Computed values

CuSnIrS4 [Imma], holes by HSE06 with spin–orbit coupling => thermopower at room temperature for a doping level of 1e+18 cm⁻³ 580 uV/K, thermopower at room temperature for a doping level of 1e+19 cm⁻³ 382 uV/K, thermopower at room temperature for a doping level of 1e+20 cm⁻³ 193 uV/K, thermopower at room temperature for a doping level of 1e+21 cm⁻³ 64 uV/K
SnGe4Te4Se [R3m], free holes by r2SCAN with spin–orbit coupling (remark: The undoped crystal's own electrons and holes change the coefficient by 10 μV/K or more up to 10¹⁸ per cm³ at 600 K and up to 10¹⁹ at 900 K, and the second set's often at heavier doping and lower temperature too. Those values hang on the gap, and on giving electrons and holes the same relaxation time. r2SCAN usually makes a gap too narrow. HSE06 gives these bands a gap of 0.61 eV) => thermopower at room temperature for a doping level of 1e+18 cm⁻³ 481 uV/K, thermopower at room temperature for a doping level of 1e+19 cm⁻³ 286 uV/K, thermopower at room temperature for a doping level of 1e+20 cm⁻³ 118 uV/K, thermopower at room temperature for a doping level of 1e+21 cm⁻³ 30 uV/K
SiS [Cmc2_1], conduction-band electrons by r2SCAN with spin–orbit coupling (remark: The undoped crystal's own electrons and holes change the coefficient by 10 μV/K or more up to 10¹⁹ per cm³ at 600 K and up to 10¹⁹ at 900 K, and the second set's often at heavier doping and lower temperature too. Those values hang on the gap, and on giving electrons and holes the same relaxation time. r2SCAN usually makes a gap too narrow. HSE06 gives these bands a gap of 0.83 eV) => thermopower at room temperature for a doping level of 1e+18 cm⁻³ -426 uV/K, thermopower at room temperature for a doping level of 1e+19 cm⁻³ -235 uV/K, thermopower at room temperature for a doping level of 1e+20 cm⁻³ -89 uV/K
Cu2HfTe3 [C2/m], holes by HSE06 with spin–orbit coupling => thermopower at room temperature for a doping level of 1e+18 cm⁻³ 369 uV/K, thermopower at room temperature for a doping level of 1e+19 cm⁻³ 182 uV/K, thermopower at room temperature for a doping level of 1e+20 cm⁻³ 56 uV/K, thermopower at room temperature for a doping level of 1e+21 cm⁻³ 29 uV/K
ordered SrSe0.25S0.75 [P4/mmm], conduction-band electrons by HSE06 with spin–orbit coupling => thermopower at room temperature for a doping level of 1e+18 cm⁻³ -491 uV/K, thermopower at room temperature for a doping level of 1e+19 cm⁻³ -296 uV/K, thermopower at room temperature for a doping level of 1e+20 cm⁻³ -121 uV/K, thermopower at room temperature for a doping level of 1e+21 cm⁻³ -29 uV/K
CsAs3O8 [C2/c], holes by r2SCAN with spin–orbit coupling => thermopower at room temperature for a doping level of 1e+18 cm⁻³ 641 uV/K, thermopower at room temperature for a doping level of 1e+19 cm⁻³ 443 uV/K, thermopower at room temperature for a doping level of 1e+20 cm⁻³ 249 uV/K, thermopower at room temperature for a doping level of 1e+21 cm⁻³ 78 uV/K
thortveitite-type In2Si2O7, conduction-band electrons by r2SCAN with spin–orbit coupling => thermopower at room temperature for a doping level of 1e+18 cm⁻³ -370 uV/K, thermopower at room temperature for a doping level of 1e+19 cm⁻³ -183 uV/K, thermopower at room temperature for a doping level of 1e+20 cm⁻³ -54 uV/K
VSc3O7 [C222_1], conduction-band electrons by r2SCAN with spin–orbit coupling => thermopower at room temperature for a doping level of 1e+18 cm⁻³ -614 uV/K, thermopower at room temperature for a doping level of 1e+19 cm⁻³ -418 uV/K, thermopower at room temperature for a doping level of 1e+20 cm⁻³ -233 uV/K, thermopower at room temperature for a doping level of 1e+21 cm⁻³ -92 uV/K